GGA-PBEsol predicts that a (001)-oriented surface of tetragonal tungsten disilicide (7.8 Å thick) has a mean NN distance of 2.552 Å, a vertical distance between the film's topmost and bottommost nuclei of 6.369 Å and a minimum nearest-neighbour distance of 2.550 Å.